Zr3W3N4 (C2, No. 5) / GGA-PBEsol (remark: without LO-TO splitting) / highest-frequency Γ mode without LO–TO splitting: 641 cm-1
(11-20)-oriented TiNbCAs surface (P-3m1, No. 164), 4.9 Å thick / HSE / workfunction: 4.14 eV
Zr3Ta2AlC2 (P3m1, No. 156), Ga_Al, sublattice concentration 1/4 / HSE / density of electronic states g(E) within roughly 0.4 eV on either side of the Fermi level: 0.487 states/eV per atom
Ru2Si (Pnma), Cd substituting for Ru (site 2 of 2), 1 in 16 / r2SCAN+rVV10 / density of electronic states g(E) within roughly 0.4 eV on either side of the Fermi level: 0.702 states/eV per atom